Calculated properties

La$_2$LuO$_9$Y$_3$ [P3m1] was studied in HSE06+BSE, where its refractive index at 589 nm with excitons equals 2.078. Tl3ClBr2 [P-3m1] was studied in HSE06+BSE, where its refractive index at 589 nm with excitons equals 2.566. Within HSE06+BSE, wolframite-type GaO$_4$Ta is found to have a refractive index at 589 nm with excitons of 2.261. Within HSE06+BSE, pyrite-type N$_2$Si is found to have a refractive index at 589 nm with excitons of 2.307. Within HSE06+BSE, Ba$_2$O$_9$PbZr$_3$ [C2] is found to have a refractive index at 589 nm with excitons of 2.335. Within HSE06+BSE, Cs$_2$H$_6$Si [Fm$\bar{3}$m] (-2% uniaxial deformation along [001]) is found to have a refractive index at 589 nm with excitons of 1.951. Al$_2$CdO$_4$ [P$\bar{4}$2m] was studied in G0W0+BSE, where its refractive index at 589 nm with excitons equals 1.784. CdHfO$_3$ [R$\bar{3}$] (in the unit cell of ZnHfO$_3$) was studied in HSE06+BSE, where its refractive index at 589 nm with excitons equals 2.168. Within HSE06+BSE, Mg6GeO8 [Fm-3m] is found to have a refractive index at 589 nm with excitons of 1.819. Cl$_3$CsK$_2$ [P$\bar{3}$m1] was studied in G0W0+BSE, where its refractive index at 589 nm with excitons equals 1.597. AlMg$_2$NaS$_3$Se [Cm] (+2% (010) biaxial strain) was studied in HSE06+BSE, where its refractive index at 589 nm with excitons equals 2.305. Within HSE06+BSE, BaO$_3$Si [P2$_1$2$_1$2$_1$] (-2.4% (100) biaxial strain) is found to have a refractive index at 589 nm with excitons of 1.793. Measurements on unstrained BaO3Si (P212121) find a refractive index of 1.67.